Within HSE06, a substitutional zinc impurity in diamond cubic Si (Fd-3m) (charge 0, spin 1, about C3v symmetry, nucleus: Si with 1 Zn at 2.34 Å and 3 Si at 2.34 Å, 2.34 Å from the atom with the most spin) (remark: the ground state is unsure; sensitive to the k-mesh; rough, as it's sensitive to the k-mesh; the isotropic part lacks core polarization) is found to have a ²⁹Si HFC Axx (principal value of smallest magnitude) of 10.4 MHz, a middle principal silicon-29 HFC value by magnitude of 10.4 MHz and a ²⁹Si HF tensor principal value Aii (largest in magnitude) of 12.5 MHz.